DFT results

r2SCAN+rVV10 gives S2Se3Sn4 (space group C2/m, No. 12) a shear modulus of 13.9 GPa, a Young's modulus of 37.4 GPa, a Poisson ratio of 0.35, a density of 5.42 g/cm³, a hydrostatic bulk modulus of 37.6 GPa and a universal anisotropy index of 5.1.
r2SCAN+rVV10 predicts that Cs3O3SV (space group P2_1/m, No. 11) has an electron density of states mass of 6.6 m_e, an effective density of conduction states at 300 K of 4.3e+20 per cm³, a distance to the next conduction band of 0.00 eV, a hole mass of 9.9 m_e, a hole density of states mass of 7.4 m_e and an effective density of valence states at 300 K of 5.1e+20 per cm³.
DFT (r2SCAN) gives Au5BaCaSi2 (space group P4/mmm, No. 123) an absorption of a small sphere in water (400 to 700 nm) of 20 μm²/μm³ and an absorption of a small sphere in water (700 to 1350 nm) of 6.4 μm²/μm³.
DFT (r2SCAN) gives Ba2BiCu2S5 (space group C2/m, No. 12) a mean Bader basin volume (Ba) of 25.9 Å³, a mean Bader basin volume (Bi) of 20.8 Å³, a mean Bader basin volume (Cu) of 13.4 Å³ and a mean Bader basin volume (S) of 27.4 Å³.